Computed values

a-Se0.76Sb0.13Ge0.11
functional: r2SCAN with HSE06's shift
remark: a learned potential made the glass; this method failed a lab check: Tauc gap, between like materials
calculated Tauc bandgap E_g: 1.47 eV

a-Sb0.33Te0.31S0.25Ge0.11
functional: r2SCAN with HSE06's shift
remark: a learned potential made the glass; this method failed a lab check: Tauc gap, between like materials
calculated Tauc bandgap E_g: 0.813 eV

amorphous Hf52Al24Ti18Sr6 oxide
functional: r2SCAN with HSE06's shift
remark: a learned potential made the glass
calculated Tauc bandgap E_g: 4.60 eV
refractive index at a wavelength of 633 nm: 2.012

amorphous Hf50Al36Si14 oxide
functional: r2SCAN with HSE06's shift
remark: a learned potential made the glass
calculated Tauc bandgap E_g: 5.76 eV
refractive index at a wavelength of 633 nm: 1.881

a-Hf0.81La0.19Ox
functional: r2SCAN with HSE06's shift
remark: a learned potential made the glass
calculated Tauc bandgap E_g: 5.55 eV
refractive index at a wavelength of 633 nm: 2.078

a-Hf0.3Zr0.3Ta0.28Lu0.12O2.08
functional: r2SCAN with HSE06's shift
remark: a learned potential made the glass
calculated Tauc bandgap E_g: 4.93 eV
refractive index at a wavelength of 633 nm: 2.107

a-Hf0.95La0.05Ox
functional: r2SCAN with HSE06's shift
remark: a learned potential made the glass
calculated Tauc bandgap E_g: 5.41 eV
refractive index at a wavelength of 633 nm: 2.081

amorphous Hf48Al29Zr23 oxide
functional: r2SCAN with HSE06's shift
remark: a learned potential made the glass
calculated Tauc bandgap E_g: 5.43 eV
refractive index at a wavelength of 633 nm: 2.035

a-Nb0.92Si0.08Ox
functional: r2SCAN with HSE06's shift
remark: a learned potential made the glass
calculated Tauc bandgap E_g: 4.16 eV

amorphous Zr55Al36Ti9 oxide
functional: r2SCAN with HSE06's shift
remark: a learned potential made the glass
calculated Tauc bandgap E_g: 4.62 eV
refractive index at a wavelength of 633 nm: 2.047

amorphous hafnium yttrium oxynitride (Hf0.68Y0.32O0.808N0.688)
functional: r2SCAN with HSE06's shift
remark: a learned potential made the glass
calculated Tauc bandgap E_g: 3.24 eV
refractive index at a wavelength of 633 nm: 2.396

a-Hf0.5Al0.37Ta0.13O1.88
functional: r2SCAN with HSE06's shift
remark: a learned potential made the glass
calculated Tauc bandgap E_g: 5.13 eV
refractive index at a wavelength of 633 nm: 1.993